Computed values

According to DFT-PBE, the (100) SrLaBi surface [I4/mmm, #139] (7.3 Å thick layer) has a WF of 2.8 eV.